Computed values

Task: estimate the rev-vdW-DF2 result for CH₃CH(CH₃)OH* → CH₃C(CH₃)OH* + H* on EtCp-precovered Mo(110) (2.3 EtCp/nm²) (1.75 nm² surface supercell) (remark: this method missed its lab check on clean surfaces' barriers).
Answer: activation energy from the adsorbed reactant 1.26 eV and transition-state level on the energy profile, with the gas-phase reactant as zero 0.64 eV

Q: What does rev-vdW-DF2 give for the elementary step c-(CH(O)CHCHCHCHCH)* → C₆H₆* + O* over Ir(100) (remark: this method missed its lab check)?
A: The activation energy from the adsorbed reactant is 0.27 eV.

Task: estimate the rev-vdW-DF2 result for the reaction Rh(acac)(cod)* → Rh(CH3C(O)CHC(CH2)O)(cod)* + H* on Rh(111) precovered with 5.1 O per nm² (1.57 nm² cell, acac: acetylacetonate, cod: 1,5-cyclooctadiene) (remark: this method missed its lab check on clean surfaces' barriers).
Answer: activation energy from the adsorbed reactant 0.56 eV and change in transition-state energy from the clean surface, with both energies relative to the gas 0.92 eV

Q: What does RPBE//rev-vdW-DF2 give for the decomposition of surface-bound RuO₄ to surface-bound RuO₃ and O on Ru(0001) with 5.9 coadsorbed CO per nm² (1.02 nm² surface supercell) (remark: an adsorbed state may be short-lived; it may split as it lands)?
A: The activation energy from the adsorbed reactant is 0.02 eV.